transition-state theory on ωB97M-V//PBE0-D3(BJ) predicts that the gas-phase reaction GaMe2Cl + HF → GaMeFCl + CH4 (remark: not checked against measurements; the barrier from the reactants' complex may be much higher) has a log10(k′/s⁻¹), with k′ the pseudo-first-order rate constant at 100 Pa co-reactant and 200 °C of -1.2, a log10(k′/s⁻¹), with k′ the pseudo-first-order rate constant at 100 Pa co-reactant and 300 °C of -0.4 and a log10(k′/s⁻¹), with k′ the pseudo-first-order rate constant at 100 Pa co-reactant and 400 °C of 0.1.
transition-state theory on ωB97M-V//PBE0-D3(BJ) predicts that the gas-phase reaction BH3 + HF → BH2F + H2 (remark: not checked against measurements; the barrier from the reactants' complex may be much higher) has a log10(k′/s⁻¹), with k′ the pseudo-first-order rate constant at 100 Pa co-reactant and 200 °C of -0.3, a log10(k′/s⁻¹), with k′ the pseudo-first-order rate constant at 100 Pa co-reactant and 300 °C of 0.4 and a log10(k′/s⁻¹), with k′ the pseudo-first-order rate constant at 100 Pa co-reactant and 400 °C of 0.8.
transition-state theory on ωB97M(2)//PBE0-D3(BJ) gives the gas-phase reaction B(OiPr)3 + H2O → B(OH)(OiPr)2 + iPrOH (remark: not checked against measurements; the barrier from the reactants' complex may be much higher) a log10(k′/s⁻¹), with k′ the pseudo-first-order rate constant at 100 Pa co-reactant and 200 °C of -8.4, a log10(k′/s⁻¹), with k′ the pseudo-first-order rate constant at 100 Pa co-reactant and 300 °C of -6.5 and a log10(k′/s⁻¹), with k′ the pseudo-first-order rate constant at 100 Pa co-reactant and 400 °C of -5.2.
transition-state theory on CCSD(T)//PBE0-D3(BJ) predicts that the gas-phase reaction GaMe2Cl + H2O → GaMeCl(OH) + CH4 (remark: not checked against measurements; the barrier from the reactants' complex may be much higher) has a log10(k′/s⁻¹), with k′ the pseudo-first-order rate constant at 100 Pa co-reactant and 200 °C of -4.8, a log10(k′/s⁻¹), with k′ the pseudo-first-order rate constant at 100 Pa co-reactant and 300 °C of -3.5 and a log10(k′/s⁻¹), with k′ the pseudo-first-order rate constant at 100 Pa co-reactant and 400 °C of -2.5.
transition-state theory on CCSD(T)//PBE0-D3(BJ) predicts that the gas-phase reaction VCp2 + NH3 → VCp(NH2) + CpH (remark: not checked against measurements; the saddle lies below the separated products; the barrier from the reactants' complex may be much higher) has a log10(k′/s⁻¹), with k′ the pseudo-first-order rate constant at 100 Pa co-reactant and 200 °C of -14.6, a log10(k′/s⁻¹), with k′ the pseudo-first-order rate constant at 100 Pa co-reactant and 300 °C of -11.3 and a log10(k′/s⁻¹), with k′ the pseudo-first-order rate constant at 100 Pa co-reactant and 400 °C of -9.0.
transition-state theory on r²SCAN-D4//PBE0-D3(BJ) predicts that the gas-phase reaction ReF6 + NH3 → ReF5(NH2) + HF (remark: not checked against measurements; spin-orbit coupling is treated only roughly; the barrier from the reactants' complex may be much higher) has a log10(k′/s⁻¹), with k′ the pseudo-first-order rate constant at 100 Pa co-reactant and 200 °C of -5.0, a log10(k′/s⁻¹), with k′ the pseudo-first-order rate constant at 100 Pa co-reactant and 300 °C of -3.7 and a log10(k′/s⁻¹), with k′ the pseudo-first-order rate constant at 100 Pa co-reactant and 400 °C of -2.8.
transition-state theory on ωB97M(2)//PBE0-D3(BJ) predicts that the gas-phase reaction Sb(NMe2)3 + NH3 → Sb(NH2)(NMe2)2 + HNMe2 (remark: not checked against measurements; the barrier from the reactants' complex may be much higher) has a log10(k′/s⁻¹), with k′ the pseudo-first-order rate constant at 100 Pa co-reactant and 200 °C of -6.7, a log10(k′/s⁻¹), with k′ the pseudo-first-order rate constant at 100 Pa co-reactant and 300 °C of -5.1 and a log10(k′/s⁻¹), with k′ the pseudo-first-order rate constant at 100 Pa co-reactant and 400 °C of -4.0.
transition-state theory on ωB97M(2)//PBE0-D3(BJ) gives the gas-phase reaction Ta(NEt2)5 + HF → TaF(NEt2)4 + HNEt2 (remark: not checked against measurements; the barrier from the reactants' complex may be much higher) a log10(k′/s⁻¹), with k′ the pseudo-first-order rate constant at 100 Pa co-reactant and 200 °C of 1.8, a log10(k′/s⁻¹), with k′ the pseudo-first-order rate constant at 100 Pa co-reactant and 300 °C of 1.9 and a log10(k′/s⁻¹), with k′ the pseudo-first-order rate constant at 100 Pa co-reactant and 400 °C of 1.9.
transition-state theory on PBE0-D3(BJ) gives the gas-phase reaction Al(acac)3 + HF → AlF(acac)2 + Hacac (acac: acetylacetonato) (remark: not checked against measurements; the barrier from the reactants' complex may be much higher) a log10(k′/s⁻¹), with k′ the pseudo-first-order rate constant at 100 Pa co-reactant and 200 °C of -8.6, a log10(k′/s⁻¹), with k′ the pseudo-first-order rate constant at 100 Pa co-reactant and 300 °C of -6.6 and a log10(k′/s⁻¹), with k′ the pseudo-first-order rate constant at 100 Pa co-reactant and 400 °C of -5.1.
transition-state theory on ωB97M-V//PBE0-D3(BJ) predicts that the gas-phase reaction InMe2(OiPr) + NH3 → InMe(NH2)(OiPr) + CH4 (remark: not checked against measurements; the barrier from the reactants' complex may be much higher) has a log10(k′/s⁻¹), with k′ the pseudo-first-order rate constant at 100 Pa co-reactant and 200 °C of -8.0, a log10(k′/s⁻¹), with k′ the pseudo-first-order rate constant at 100 Pa co-reactant and 300 °C of -6.2 and a log10(k′/s⁻¹), with k′ the pseudo-first-order rate constant at 100 Pa co-reactant and 400 °C of -5.0.
transition-state theory on PBE0-D3(BJ) predicts that the gas-phase reaction Zr(NMe2)4 + H2S → Zr(NMe2)3(SH) + HNMe2 (remark: not checked against measurements; the reactants first form a complex; the barrier from the reactants' complex may be much higher) has a log10(k′/s⁻¹), with k′ the pseudo-first-order rate constant at 100 Pa co-reactant and 200 °C of 3.4, a log10(k′/s⁻¹), with k′ the pseudo-first-order rate constant at 100 Pa co-reactant and 300 °C of 3.2 and a log10(k′/s⁻¹), with k′ the pseudo-first-order rate constant at 100 Pa co-reactant and 400 °C of 3.1.
transition-state theory on r²SCAN-D4//PBE0-D3(BJ) predicts that the gas-phase reaction Nb(OEt)5 + H2O → Nb(OH)(OEt)4 + EtOH (remark: not checked against measurements; the saddle lies below the separated products; the reactants first form a complex; the barrier from the reactants' complex may be much higher) has a log10(k′/s⁻¹), with k′ the pseudo-first-order rate constant at 100 Pa co-reactant and 200 °C of 4.2, a log10(k′/s⁻¹), with k′ the pseudo-first-order rate constant at 100 Pa co-reactant and 300 °C of 3.8 and a log10(k′/s⁻¹), with k′ the pseudo-first-order rate constant at 100 Pa co-reactant and 400 °C of 3.5.
transition-state theory on ωB97M-V//PBE0-D3(BJ) predicts that the gas-phase reaction P(OtBu)3 + H2O → P(OH)(OtBu)2 + tBuOH (remark: not checked against measurements; the barrier from the reactants' complex may be much higher) has a log10(k′/s⁻¹), with k′ the pseudo-first-order rate constant at 100 Pa co-reactant and 200 °C of -17.3, a log10(k′/s⁻¹), with k′ the pseudo-first-order rate constant at 100 Pa co-reactant and 300 °C of -13.9 and a log10(k′/s⁻¹), with k′ the pseudo-first-order rate constant at 100 Pa co-reactant and 400 °C of -11.5.
transition-state theory on CCSD(T)//PBE0-D3(BJ) gives the gas-phase reaction Sc(OMe)3 + H2O → Sc(OH)(OMe)2 + MeOH (remark: not checked against measurements; the saddle lies below the separated products; the reactants first form a complex; the barrier from the reactants' complex may be much higher) a log10(k′/s⁻¹), with k′ the pseudo-first-order rate constant at 100 Pa co-reactant and 200 °C of 6.8.
transition-state theory on ωB97M(2)//PBE0-D3(BJ) predicts that the gas-phase reaction Ru(EtCp)2 + HF → Ru(EtCp)F + EtCpH (remark: not checked against measurements; the saddle lies below the separated products; the barrier from the reactants' complex may be much higher) has a log10(k′/s⁻¹), with k′ the pseudo-first-order rate constant at 100 Pa co-reactant and 200 °C of -19.7, a log10(k′/s⁻¹), with k′ the pseudo-first-order rate constant at 100 Pa co-reactant and 300 °C of -14.5 and a log10(k′/s⁻¹), with k′ the pseudo-first-order rate constant at 100 Pa co-reactant and 400 °C of -10.9.
transition-state theory on ωB97M-V//PBE0-D3(BJ) predicts that the gas-phase reaction V(NMe2)4 + NH3 → V(NH2)(NMe2)3 + HNMe2 (remark: not checked against measurements; the barrier from the reactants' complex may be much higher) has a log10(k′/s⁻¹), with k′ the pseudo-first-order rate constant at 100 Pa co-reactant and 200 °C of -6.4, a log10(k′/s⁻¹), with k′ the pseudo-first-order rate constant at 100 Pa co-reactant and 300 °C of -4.9 and a log10(k′/s⁻¹), with k′ the pseudo-first-order rate constant at 100 Pa co-reactant and 400 °C of -3.8.
transition-state theory on PBE0-D3(BJ) gives the gas-phase reaction CoCp2 + H2 → CoCpH + CpH (remark: not checked against measurements; the saddle lies below the separated products; a ground state's spin is unsure; the products need a change of spin; oxidative addition wasn't searched) a log10(k′/s⁻¹), with k′ the pseudo-first-order rate constant at 100 Pa co-reactant and 200 °C of -10.3, a log10(k′/s⁻¹), with k′ the pseudo-first-order rate constant at 100 Pa co-reactant and 300 °C of -7.7 and a log10(k′/s⁻¹), with k′ the pseudo-first-order rate constant at 100 Pa co-reactant and 400 °C of -5.9.
transition-state theory on ωB97M(2)//PBE0-D3(BJ) predicts that the gas-phase reaction Rh(Me-amd)3 + NH3 → Rh(NH2)(Me-amd)2 + HMe-amd (Me-amd: N,N'-dimethylacetamidinato) (remark: not checked against measurements; the saddle lies below the separated products; the reactants first form a complex; the barrier from the reactants' complex may be much higher) has a log10(k′/s⁻¹), with k′ the pseudo-first-order rate constant at 100 Pa co-reactant and 200 °C of -5.2, a log10(k′/s⁻¹), with k′ the pseudo-first-order rate constant at 100 Pa co-reactant and 300 °C of -2.6 and a log10(k′/s⁻¹), with k′ the pseudo-first-order rate constant at 100 Pa co-reactant and 400 °C of -0.9.
transition-state theory on CCSD(T)//PBE0-D3(BJ) gives the gas-phase reaction Y(NMe2)3 + NH3 → Y(NH2)(NMe2)2 + HNMe2 (remark: not checked against measurements; the saddle lies below the separated products; the reactants first form a complex; the barrier from the reactants' complex may be much higher) a log10(k′/s⁻¹), with k′ the pseudo-first-order rate constant at 100 Pa co-reactant and 400 °C of 6.7.
transition-state theory on ωB97M-V//PBE0-D3(BJ) gives the gas-phase reaction SiMe3(NMe2) + NH3 → SiMe3(NH2) + HNMe2 (remark: not checked against measurements; the barrier from the reactants' complex may be much higher) a log10(k′/s⁻¹), with k′ the pseudo-first-order rate constant at 100 Pa co-reactant and 200 °C of -13.5, a log10(k′/s⁻¹), with k′ the pseudo-first-order rate constant at 100 Pa co-reactant and 300 °C of -10.9 and a log10(k′/s⁻¹), with k′ the pseudo-first-order rate constant at 100 Pa co-reactant and 400 °C of -9.0.
transition-state theory on PBE0-D3(BJ) gives the gas-phase reaction Sn(OMe)4 + NH3 → Sn(NH2)(OMe)3 + MeOH (remark: not checked against measurements; the saddle lies below the separated products; the reactants first form a complex; the barrier from the reactants' complex may be much higher) a log10(k′/s⁻¹), with k′ the pseudo-first-order rate constant at 100 Pa co-reactant and 200 °C of 2.5, a log10(k′/s⁻¹), with k′ the pseudo-first-order rate constant at 100 Pa co-reactant and 300 °C of 2.4 and a log10(k′/s⁻¹), with k′ the pseudo-first-order rate constant at 100 Pa co-reactant and 400 °C of 2.4.
transition-state theory on ωB97M-V//PBE0-D3(BJ) gives the gas-phase reaction Al(NEt2)3 + NH3 → Al(NH2)(NEt2)2 + HNEt2 (remark: not checked against measurements; the saddle lies below the separated products; the reactants first form a complex; the barrier from the reactants' complex may be much higher) a log10(k′/s⁻¹), with k′ the pseudo-first-order rate constant at 100 Pa co-reactant and 200 °C of 4.4, a log10(k′/s⁻¹), with k′ the pseudo-first-order rate constant at 100 Pa co-reactant and 300 °C of 3.9 and a log10(k′/s⁻¹), with k′ the pseudo-first-order rate constant at 100 Pa co-reactant and 400 °C of 3.6.
transition-state theory on CCSD(T)//PBE0-D3(BJ) predicts that the gas-phase reaction InCp + HF → InF + CpH (remark: not checked against measurements; the barrier from the reactants' complex may be much higher) has a log10(k′/s⁻¹), with k′ the pseudo-first-order rate constant at 100 Pa co-reactant and 200 °C of -0.5, a log10(k′/s⁻¹), with k′ the pseudo-first-order rate constant at 100 Pa co-reactant and 300 °C of 0.2 and a log10(k′/s⁻¹), with k′ the pseudo-first-order rate constant at 100 Pa co-reactant and 400 °C of 0.7.
transition-state theory on CCSD(T)//PBE0-D3(BJ) predicts that the gas-phase reaction IrCp(CO)2 + NH3 → Ir(NH2)(CO)2 + CpH (remark: not checked against measurements; the saddle lies below the separated products; the barrier from the reactants' complex may be much higher) has a log10(k′/s⁻¹), with k′ the pseudo-first-order rate constant at 100 Pa co-reactant and 200 °C of -11.3, a log10(k′/s⁻¹), with k′ the pseudo-first-order rate constant at 100 Pa co-reactant and 300 °C of -9.0 and a log10(k′/s⁻¹), with k′ the pseudo-first-order rate constant at 100 Pa co-reactant and 400 °C of -7.3.
transition-state theory on ωB97M(2)//PBE0-D3(BJ) gives the gas-phase reaction B(OtBu)3 + H2O → B(OH)(OtBu)2 + tBuOH (remark: not checked against measurements; the barrier from the reactants' complex may be much higher) a log10(k′/s⁻¹), with k′ the pseudo-first-order rate constant at 100 Pa co-reactant and 200 °C of -9.0, a log10(k′/s⁻¹), with k′ the pseudo-first-order rate constant at 100 Pa co-reactant and 300 °C of -7.0 and a log10(k′/s⁻¹), with k′ the pseudo-first-order rate constant at 100 Pa co-reactant and 400 °C of -5.6.
transition-state theory on CCSD(T)//PBE0-D3(BJ) gives the gas-phase reaction W(OMe)6 + H2O → W(OH)(OMe)5 + MeOH (remark: not checked against measurements; the barrier from the reactants' complex may be much higher) a log10(k′/s⁻¹), with k′ the pseudo-first-order rate constant at 100 Pa co-reactant and 200 °C of -6.2, a log10(k′/s⁻¹), with k′ the pseudo-first-order rate constant at 100 Pa co-reactant and 300 °C of -4.9 and a log10(k′/s⁻¹), with k′ the pseudo-first-order rate constant at 100 Pa co-reactant and 400 °C of -4.0.
transition-state theory on ωB97M(2)//PBE0-D3(BJ) gives the gas-phase reaction Pt(acac)2 + HF → PtF(acac) + Hacac (acac: acetylacetonato) (remark: not checked against measurements; the saddle lies below the separated products; a lower saddle may have been missed; the barrier from the reactants' complex may be much higher) a log10(k′/s⁻¹), with k′ the pseudo-first-order rate constant at 100 Pa co-reactant and 200 °C of -11.9, a log10(k′/s⁻¹), with k′ the pseudo-first-order rate constant at 100 Pa co-reactant and 300 °C of -7.9 and a log10(k′/s⁻¹), with k′ the pseudo-first-order rate constant at 100 Pa co-reactant and 400 °C of -5.1.
transition-state theory on ωB97M(2)//PBE0-D3(BJ) predicts that the gas-phase reaction NiI2 + NH3 → NiI(NH2) + HI (remark: not checked against measurements; the saddle lies below the separated products; the barrier from the reactants' complex may be much higher) has a log10(k′/s⁻¹), with k′ the pseudo-first-order rate constant at 100 Pa co-reactant and 200 °C of -5.3, a log10(k′/s⁻¹), with k′ the pseudo-first-order rate constant at 100 Pa co-reactant and 300 °C of -3.5 and a log10(k′/s⁻¹), with k′ the pseudo-first-order rate constant at 100 Pa co-reactant and 400 °C of -2.3.
transition-state theory on PBE0-D3(BJ) gives the gas-phase reaction WCl6 + H2O → WCl5(OH) + HCl (remark: not checked against measurements; the barrier from the reactants' complex may be much higher) a log10(k′/s⁻¹), with k′ the pseudo-first-order rate constant at 100 Pa co-reactant and 200 °C of -6.1, a log10(k′/s⁻¹), with k′ the pseudo-first-order rate constant at 100 Pa co-reactant and 300 °C of -4.4 and a log10(k′/s⁻¹), with k′ the pseudo-first-order rate constant at 100 Pa co-reactant and 400 °C of -3.2.
transition-state theory on r²SCAN-D4//PBE0-D3(BJ) predicts that the gas-phase reaction Si3H8 + H2O → SiH2(SiH3)(OH) + SiH4 (remark: not checked against measurements; the barrier from the reactants' complex may be much higher) has a log10(k′/s⁻¹), with k′ the pseudo-first-order rate constant at 100 Pa co-reactant and 200 °C of -13.8, a log10(k′/s⁻¹), with k′ the pseudo-first-order rate constant at 100 Pa co-reactant and 300 °C of -10.9 and a log10(k′/s⁻¹), with k′ the pseudo-first-order rate constant at 100 Pa co-reactant and 400 °C of -8.8.
transition-state theory on ωB97M(2)//PBE0-D3(BJ) predicts that the gas-phase reaction AuMe3(PMe3) + H2O → AuMe2(OH)(PMe3) + CH4 (remark: not checked against measurements; the barrier from the reactants' complex may be much higher) has a log10(k′/s⁻¹), with k′ the pseudo-first-order rate constant at 100 Pa co-reactant and 200 °C of -12.3, a log10(k′/s⁻¹), with k′ the pseudo-first-order rate constant at 100 Pa co-reactant and 300 °C of -9.7 and a log10(k′/s⁻¹), with k′ the pseudo-first-order rate constant at 100 Pa co-reactant and 400 °C of -7.8.
transition-state theory on ωB97M(2)//PBE0-D3(BJ) gives the gas-phase reaction MoCpH(CO)3 + NH3 → MoCp(NH2)(CO)3 + H2 (remark: not checked against measurements; the barrier from the reactants' complex may be much higher) a log10(k′/s⁻¹), with k′ the pseudo-first-order rate constant at 100 Pa co-reactant and 200 °C of -28.8, a log10(k′/s⁻¹), with k′ the pseudo-first-order rate constant at 100 Pa co-reactant and 300 °C of -23.3 and a log10(k′/s⁻¹), with k′ the pseudo-first-order rate constant at 100 Pa co-reactant and 400 °C of -19.5.